[WC] NbW8 (I4/mmm): N(E) within ~0.4 eV of EF = 0.427 states/eV per atom
[r²SCAN+D3(BJ)] perovskite Ti3AlC, niobium-for-aluminum substitution (Nb_Al), doped with 14.3% niobium: N(E) within ~0.4 eV of EF = 0.585 states/eV per atom
[HSE06] orthorhombic Ag1 Ge4 La2 Pt3 (C222, orthorhombic), zinc-for-germanium substitution (Zn_Ge) (site 3 of 3), on 1 of 12 sublattice sites: N(E) within ~0.4 eV of EF = 0.365 states/eV per atom
[HSE06] Sr2LaO3 (C2/m): N(E) within ~0.4 eV of EF = 0.219 states/eV per atom
[r²SCAN] tetragonal Al6 Ir1 Ni1 Ru4 (P4mm, tetragonal), neutral ruthenium antisite on the aluminum site (Ru_Al) (site 2 of 6), periodic cell with 48 atoms: N(E) within ~0.4 eV of EF = 0.462 states/eV per atom, spin polarization near the Fermi level = -1.86 %, net spin magnetic moment per cell = 2.018 μB, maximum atom-resolved spin moment = 1.494 μB
[TM] cubic N2 W1 (Fm-3m, cubic): N(E) within ~0.4 eV of EF = 0.684 states/eV per atom
[PBEsol] tetragonal Co4 Ir2 Ta1 Ti1 (P4mm, tetragonal), ruthenium-for-iridium substitution (Ru_Ir), on 1 of 8 sublattice sites: N(E) within ~0.4 eV of EF = 1.062 states/eV per atom
[PBEsol] WVO4 (Pmn21): N(E) within ~0.4 eV of EF = 0.463 states/eV per atom, spin polarization near the Fermi level = 34.51 %, maximum atom-resolved spin moment = 1.154 μB